At the HSE06@PBE level, the (111) face of antifluorite dimagnesium silicide (t$_{film}$ = 14.6 Å) shows an ionization energy of 3.52 eV.
According to rev-vdW-DF2, Hf$_4$ZrS$_8$Te$_2$ (P3m1) has a density of states within about 0.4 eV of the Fermi level of 0.235 states/eV per atom.
At the r²SCAN+rVV10 level, InSnSe$_3$ (P$\bar{3}$1m) shows a formation energy of -0.48 eV per atom.
According to GGA-PBEsol, V2WSi6 (C222) has a lowest optical phonon at the zone centre (negative if imaginary) of 156.9 cm⁻¹.